Computed values

Within r2SCAN+rVV10, C$_8$H$_{20}$Cl$_4$O$_6$Tc (No. 43) is found to have a local magnetic moment on Tc of 1.76 Bohr magnetons.

Within r2SCAN+rVV10, CeAg2Cl8 (C2/c) is found to have a mean Bader basin volume V$_{Bader}$ of Ag of 19.0 Å3, a mean Bader basin volume V$_{Bader}$ of Ce of 17.8 Å3 and a mean Bader basin volume V$_{Bader}$ of Cl of 29.5 Å3.

Within DFT (r2SCAN), Ca$_2$Ag$_4$Ga$_5$ (No. 71) is found to have a formation enthalpy of -0.25 eV per atom.

Li$_2$UTiS$_4$ (No. 10) was studied in DFT (r2SCAN), where its formation enthalpy equals -1.67 eV per atom.